- strontium hafnium oxide (SrHfO3) (Pnma, orthorhombic): DFT-PBEsol volume per atom 13.5 Å3/atom
- BaSrTiSnO6 (Pmmm, orthorhombic), +1.2% biaxial strain in the (100) plane: rigid-ion Morse (force field) volume per atom 13.3 Å3/atom
- Sc5InN6 (P2/m, monoclinic), +1% uniaxial strain along [010]: DFT-r2SCAN lowest Γ-point phonon frequency excluding acoustic modes (imaginary reported as negative) 125.4 1/cm
- ScCu2InO4 (C2/m, monoclinic), +1% uniaxial strain along [001]: DFT-PBEsol unit-cell parameter a 11.56 Å, cell length b 3.249 Å, unit-cell edge length c 5.727 Å, density 5.493 g/cm^3, ⟨dNN⟩ 1.901 Å, distance from copper to the furthest atom in its first coordination sphere 1.824 Å
- Mn2PtCdSb2 (Pm): DFT-PBEsol density of states within about 0.4 eV of the Fermi energy 0.384 states/eV per atom, largest atomic spin magnetic moment 3.998 μB
- WMoSe4, sheet: DFT-PBE IP 5.23 eV
- HfTiSi4 (F222, orthorhombic), at 5 GPa: DFT-r2SCAN density of states within about 0.2 eV of the Fermi energy 0.318 states/eV per atom
- BaSr2Sn3O9 (P4/mmm), +1.6% biaxial strain in the (001) plane: rigid-ion Morse (force field) energy relative to the unstrained structure 6.448 meV/atom, mean biaxial stress (tension positive) 4.574 GPa
- NaLiBi2O6 (R3, rhombohedral): DFT-PBEsol (remark: doubtful) harmonic mean of the directional hole effective masses 4.687 m₀
- ScInGa2O6 (R3, rhombohedral), +1.5% shear strain between [1-100] and [11-20]: DFT-PBE electron effective mass 0.29 m₀
- lanthanum aluminum oxide (LaAlO3) (I4/mcm, tetragonal), +2% uniaxial strain along [001]: PET-MAD-S 1.6 (machine-learned potential) energy relative to the unstrained structure 3.132 meV/atom, uniaxial stress σ (positive in tension) 4.561 GPa
- tungsten telluride (WTe2), 2D sheet: PET-OMAD-S (machine-learned potential) lowest Γ-point phonon frequency excluding acoustic modes (imaginary reported as negative) 119.7 1/cm